PBEsol predicts that Co5 Ti1 (space group P-62m, no. 189) has an elastic constant C13 of 133.7 GPa, an elastic constant C33 of 444.7 GPa, an elastic constant C44 of 93.68 GPa, a largest spin moment on one atom of 1.238 μB, a Poisson's ratio (Hill average) of 0.314 and a longitudinal speed of sound in a polycrystal of 6.358 km/s.
LDA gives Cu2 Mo1 Ni1 (space group P4mm, no. 99) an elastic constant C13 of 198.6 GPa, an elastic constant C33 of 300.1 GPa, an elastic constant C44 of 149.4 GPa, a Poisson's ratio (Hill average) of 0.323, a longitudinal speed of sound in a polycrystal of 6.004 km/s and a transverse speed of sound in a polycrystal of 3.068 km/s.
PBEsol predicts that ScRhPtSn (space group I-4m2) has an elastic constant C13 of 147.8 GPa, an elastic constant C33 of 250.7 GPa, an elastic constant C44 of 71.43 GPa, a Drude plasma energy (mean over directions) of 2.648 eV, a Drude plasma energy (in the basal plane) of 2.022 eV and a Drude plasma energy (along c) of 3.587 eV.
r²SCAN gives ordered AlP0.6Sb0.4 (space group I-4m2, no. 119) an elastic constant C13 of 54.19 GPa, an elastic constant C33 of 111.4 GPa, an elastic constant C44 of 52.99 GPa, a Poisson's ratio (Hill average) of 0.260, a Vickers hardness (empirical estimate) of 6.399 GPa and a longitudinal speed of sound in a polycrystal of 6.297 km/s.
r²SCAN predicts that In2AsSb (space group R-3m) has an elastic constant C13 of 48.17 GPa, an elastic constant C33 of 89.26 GPa, an elastic constant C44 of 35.24 GPa, a Poisson's ratio (Hill average) of 0.323, a longitudinal speed of sound in a polycrystal of 3.723 km/s and a transverse speed of sound in a polycrystal of 1.902 km/s.
PBEsol gives Co3 Cu1 W2 (space group R-3m, no. 166) an elastic constant C13 of 188.2 GPa, an elastic constant C33 of 472.0 GPa, an elastic constant C44 of 130.2 GPa, a largest spin moment on one atom of 0.387 μB, a Poisson's ratio (Hill average) of 0.291 and a longitudinal speed of sound in a polycrystal of 5.829 km/s.
r²SCAN gives EuZn2GaSi (space group I4mm) an elastic constant C13 of 45.58 GPa, an elastic constant C33 of 142.2 GPa, an elastic constant C44 of 64.52 GPa, a largest spin moment on one atom of 6.821 μB, a Poisson's ratio (Hill average) of 0.201 and a longitudinal speed of sound in a polycrystal of 4.632 km/s.
PBEsol predicts that K1 N2 Ta1 (space group I-42d, no. 122) has an elastic constant C13 of 41.05 GPa, an elastic constant C33 of 78.12 GPa, an elastic constant C44 of 27.08 GPa, a Poisson's ratio (Hill average) of 0.285, a longitudinal speed of sound in a polycrystal of 4.103 km/s and a transverse speed of sound in a polycrystal of 2.250 km/s.
PBEsol gives Pt4Pd6LiNi (space group I4/mmm) an elastic constant C13 of 177.7 GPa, an elastic constant C33 of 230.7 GPa, an elastic constant C44 of 96.04 GPa, a largest spin moment on one atom of 0.738 μB, a Poisson's ratio (Hill average) of 0.351 and a longitudinal speed of sound in a polycrystal of 4.492 km/s.
PBEsol gives Ru1 Si1 Y1 (space group P-6m2, no. 187) an elastic constant C13 of 105.8 GPa, an elastic constant C33 of 78.74 GPa, an elastic constant C44 of 46.52 GPa, a Drude plasma energy (mean over directions) of 4.257 eV, a Drude plasma energy (in the basal plane) of 4.397 eV and a Drude plasma energy (along c) of 3.961 eV.
PBEsol gives Al1 B1 (space group R-3m, no. 166) an elastic constant C13 of 47.96 GPa, an elastic constant C33 of 248.9 GPa, an elastic constant C44 of 51.01 GPa, a Poisson's ratio (Hill average) of 0.230, a longitudinal speed of sound in a polycrystal of 9.533 km/s and a transverse speed of sound in a polycrystal of 5.644 km/s.
PBEsol gives Fe1 Mn3 Ti2 (space group R-3m, no. 166) an elastic constant C13 of 154.5 GPa, an elastic constant C33 of 369.3 GPa, an elastic constant C44 of 82.44 GPa, a largest spin moment on one atom of 1.348 μB, a Poisson's ratio (Hill average) of 0.338 and a longitudinal speed of sound in a polycrystal of 6.721 km/s.